First-principles data

Task: estimate the HSE06 result for a P atom occupying a B lattice site (PB) (site 2 of 3) in Mg₂Al₃B₁₀ (P6/mmm) (doped with 10% phosphorus).
Answer: DOS within ~0.4 eV of E_F 0.102 states/eV per atom

Task: estimate the HSE06 result for ZrGe2 (P21/m).
Answer: DOS within ~0.4 eV of E_F 0.246 states/eV per atom